Calculated properties

formula; space group; functional; ε_1 at 633 nm; imaginary part of the dielectric function at 633 nm
orthorhombic Cu4Ge; #74; r2SCAN; -13; 16
MoSi2-type FeAl2; -; r2SCAN; 24; 22
trigonal CaYZn2Al2; #164; r2SCAN; -2.2; 14
hexagonal Y2Ni3Ga; #194; r2SCAN; -1.8; 27